DFT (PBEsol) predicts that hexagonal Ti4GaAlN2 (P-6m2) has an atomic volume of 13 A^3/atom.